| crystal | symmetry | case | functional | remark | work function [eV] |
|---|---|---|---|---|---|
| La4Y4Sc | I4/mmm | (001) surface, 5.1 Å film | r²SCAN+SOC | - | 2.72 |
| Cu2GeSeTe2 | Imm2, orthorhombic | (100) surface, 8.5-Å-thick slab | HSE06 | - | 5.25 |
| PdPtSc2 | Fm-3m, cubic | (110) surface, 6.9-Å-thick slab | HSE06 | - | 3.69 |
| In2Ti4C | I41/amd, tetragonal | (001) surface, 6.4-Å-thick slab | BLYP | doubtful: the run may have ended in a false, metastable or unconverged electronic or spin state | 3.78 |
| Zr2AuAl2 | P4/mbm | (100) surface, 16.4 Å film | r2SCAN | - | 3.78 |
| PdRhSc2 | P4/mmm, tetragonal | (110) surface, 6.8-Å-thick slab | r2SCAN | - | 3.86 |
| Pd6Ge2S | P-62m | (10-10) surface, 12.0 Å film | HSE06 | - | 4.64 |
| CaCo2P2 | P4/nmm | (100) surface, 15.4 Å film | BEEF-vdW | - | 4.06 |